Calculated properties

Compound	Space group	Case	Method	Result
hexagonal VSiC2	#186	on the lattice of ZrSiC2	DFT-PBEsol	DOS near E_F (about ±0.2 eV) 0.646 states/eV per atom
Fe3Co2Mn	P4/mmm	-	DFT-PBE	DOS near E_F (about ±0.2 eV) 0.863 states/eV per atom; spin polarisation near the Fermi level 12.65 %; maximum local spin moment 2.768 μB
IrPdGe	P4/nmm	-	rSCAN	DOS near E_F (about ±0.2 eV) 0.622 states/eV per atom
NbWC	P3m1	-	DFT-PBEsol	DOS near E_F (about ±0.2 eV) 0.357 states/eV per atom; Fermi velocity averaged over the Fermi surface 6.349 10⁵ m/s